DFT results

Task: estimate the r2SCAN, with a core hole result for Bi<sub>3</sub>O<sub>4</sub>F<sub>2</sub> in P4<sub>2</sub>/mnm (element: Bi).
Answer: mean Bi 4f7/2 core-level binding energy from core-hole calculations 157.11 eV and span of 4f7/2 XPS binding energies over all bismuth sites 0.41 eV